First-principles data

Formula & Space group & System & Functional & Remark & Result \\
\hline
IrAl & Pm$\bar{3}$m, #221 & free-standing 0.83 nm diameter [100] nanowire, 12 atoms per unit cell, composition Al$_{6}$Ir$_{6}$ & RPBE on rescaled r2SCAN geometries & not checked against measurements & excess energy over the bulk crystal (0 K) 0.883 eV/atom; excess energy per nominal surface area (0 K) 2.13 J/m² \\
RuAl & Pm$\bar{3}$m, #221 & free-standing 3.01 nm thick (111) film, atomic layers: 35, termination: Al on both faces & PBEsol on rescaled r2SCAN geometries & not checked against measurements & excess energy over the bulk crystal (0 K, surplus atoms referred to Al metal) 0.114 eV/atom; excess energy per nominal surface area (0 K, surplus atoms referred to Al metal) 2.09 J/m² \\
NiSi & Pnma, #62 & free-standing 0.84 nm thick (001) film, 12 atomic layers, Si termination top and bottom, bulk-truncated d$_{12}$(Si–Ni) = 0.59 Å & RPBE on rescaled r2SCAN geometries & not checked against measurements & excess energy over the bulk crystal (0 K) 0.308 eV/atom; excess energy per nominal surface area (0 K) 1.68 J/m² \\
Al & Fm$\bar{3}$m, #225 & free-standing 0.23 nm thick (111) film, 1-atom-thick layer & PBEsol on rescaled r2SCAN geometries & not checked against measurements & excess energy over the bulk crystal (0 K) 0.904 eV/atom; excess energy per nominal surface area (0 K) 1.04 J/m² \\
Mo$_{3}$Al & Pm$\bar{3}$n, #223 & free-standing 0.19 nm thick (100) film, 1 atomic layer, both faces Al/Mo-terminated & PBEsol on rescaled r2SCAN geometries & not checked against measurements & excess energy over the bulk crystal (0 K, surplus atoms referred to Al metal) 2.895 eV/atom; excess energy per nominal surface area (0 K, surplus atoms referred to Al metal) 2.87 J/m² \\
CoAl & Pm-3m & free-standing 0.96 nm diameter [100] nanowire, 18 atoms per repeat, as Al9Co9 & RPBE on rescaled PBEsol geometries & not checked against measurements & excess energy over the bulk crystal (0 K) 0.710 eV/atom; excess energy per nominal surface area (0 K) 2.33 J/m² \\
Au & Fm$\bar{3}$m, #225 & free-standing 0.99 nm diameter [111] nanowire, 31 atoms per period & RPBE on rescaled r2SCAN geometries & not checked against measurements & excess energy over the bulk crystal (0 K) 0.324 eV/atom; excess energy per nominal surface area (0 K) 0.70 J/m² \\
MoP & P$\bar{6}$m2, #187 & free-standing 0.95 nm diameter [2-1-10] nanowire, 16 atoms per unit cell, composition Mo$_{8}$P$_{8}$ & RPBE on rescaled r2SCAN geometries & not checked against measurements & excess energy over the bulk crystal (0 K) 0.827 eV/atom; excess energy per nominal surface area (0 K) 2.16 J/m² \\
WC & P$\bar{6}$m2, #187 & free-standing 0.76 nm thick (10-10) film, asymmetric slab of 6 atomic layers, C-terminated top surface & RPBE on rescaled r2SCAN geometries & not checked against measurements & excess energy over the bulk crystal (0 K) 0.602 eV/atom; excess energy per nominal surface area (0 K) 3.45 J/m² \\
Ru & P6$_{3}$/mmc, #194 & free-standing 1.15 nm diameter [10-10] nanowire, 36 atoms per period & PBEsol on rescaled r2SCAN geometries & not checked against measurements & excess energy over the bulk crystal (0 K) 1.074 eV/atom; excess energy per nominal surface area (0 K) 3.69 J/m² \\
NiSi$_{2}$ & Fm$\bar{3}$m, #225 & free-standing 0.45 nm thick (100) film, atomic layers: 3, termination: Si on both faces & DFT-r2SCAN & not checked against measurements & excess energy over the bulk crystal (0 K, surplus atoms referred to diamond Si) 0.672 eV/atom; excess energy per nominal surface area (0 K, surplus atoms referred to diamond Si) 1.86 J/m² \\
TiSi$_{2}$ & Fddd, #70 & free-standing 0.81 nm diameter [010] nanowire, crystal axes a, b, c in increasing length, each repeating unit containing 30 atoms as Ti$_{10}$Si$_{20}$ & DFT-r2SCAN & not checked against measurements; partly reconstructed from the ideal cut; magnetic here, unlike the bulk, perhaps spuriously & excess energy over the bulk crystal (0 K) 0.822 eV/atom; excess energy per nominal surface area (0 K) 1.90 J/m² \\